Calculated properties

When monoclinic Ge1 O6 Ti2 (Cc) is calculated with DFT (r2SCAN), the magnetic moment is 0.00 μB/atom.